Calculated properties

Within RPBE//r2SCAN+rVV10, the reaction HfCp(OMe)3 → Hf(C5H5)(OMe)2* + OMe* (HfCp(OMe)3 = (cyclopentadienyl)trimethoxohafnium) on bare C54-phase TiSi2(001) (1.57 nm² supercell) (remark: not checked against measurements; other bonds change too; the slab has a lower form) is found to have a ΔE_r for forming the adsorbed products from the non-interacting reactants of -1.16 eV. The reaction Mo(CO)6 → MoC6O6* (in which its C bonds to the surface's O) on aminated m-HfO2(001) slab carrying bridge-bonded NH2 (3.8 nm⁻²) and bridge-bonded OH (3.8 nm⁻²) (1.06 nm² supercell) was studied in r2SCAN+rVV10 (remark: the slab has a lower form), where its length of the new C-O bond in the product equals 1.41 Å.